Computed values

TASK predicts that W on Si's site near the interface of SiO2 on Si(001) (model 3) (distance to interface 2 = 1.4 Å, in a-SiO₂, O coordination number 4) (remark: one site in one model; the same calculation in HSE06 missed its lab check) has a transition level above valence band of Si (+1/0) of 0.13 eV.